DFT results

crystal; space group; functional; remark; energy relative to the composition-weighted average of LaAl2GaO6 and LaSc2GaO6 in their R3 forms [meV atom⁻¹]
GaAlScLaO6; R3; PBE; doubtful: it includes the strain energy of another functional's geometry; -32.20